According to DFT-HSE06, Al4Zn4Sb3AsTe4 (No. 6) (wavelength: 248) has an index of refraction at λ = 248 nm (HSE06) of 3.19 and a birefringence Δn (λ = 248 nm, HSE06 bands) of 0.016.
At the DFT-HSE06 level, MnAl4As2P2Se (Imm2) (wavelength: 248) shows an index of refraction at λ = 248 nm (HSE06) of 3.72 and a birefringence Δn (λ = 248 nm, HSE06 bands) of 0.207.